1. Cd3Zn2S3Se2 (Imm2), neutral Li interstitial, 30-atom cell: hybrid DFT (HSE06) calculated max. energy gap near EF 1.905 eV, calculated gap between the highest occupied and lowest unoccupied levels 0.000 eV